DFT results

crystal, symmetry, case, theory, remark, result
hafnon (hafnium orthosilicate), -, "Co substitutional on Hf, spin magnetic moments of 4 and 3 μB in charge states -1 and -2, respectively", HISS + one-dimensional multiphonon theory with HSE06 coupling, "a real capture probably passes through an excited state; from an extrapolated curve; other routes probably dominate; depends on where the coupling is taken; such values missed their lab check badly, and real capture can be far faster", direct MPE hole capture cross section at 300 K (initial charge -2) 1.6e-19 cm²
monoclinic HfO2, P21/c, "N on O's site next to a vacancy of O, on the O site with 3 Hf neighbours at a mean 2.08 Å and the O site with 3 Hf neighbours at a mean 2.08 Å, net spin 1 μB at charge +2 and 0 μB at charge +1, in a metastable form at charge +1", r2SCAN + one-dimensional multiphonon theory with HSE06 coupling, "one charge is never the lowest (negative U); the host also self-traps holes; from an extrapolated curve; such values missed their lab check badly, and real capture can be far faster", direct MPE hole capture cross section at 300 K (initial charge +1) 2.5e-17 cm²